According to r²SCAN, SrCa2Ge4 in Immm has a maximum ρλ over the transport axes of 47.3 ×10⁻¹⁶ Ω m².

According to r²SCAN, La5Ni2Cu in I4/mcm has a maximum ρλ over the transport axes of 25.5 ×10⁻¹⁶ Ω m² and a current spin polarisation P of -1 %.

According to r²SCAN, GaZnCuNb in #47 has a maximum ρλ over the transport axes of 19.3 ×10⁻¹⁶ Ω m².

At the r²SCAN level, SnZnPt6 in #123 shows a maximum ρλ over the transport axes of 11.4 ×10⁻¹⁶ Ω m².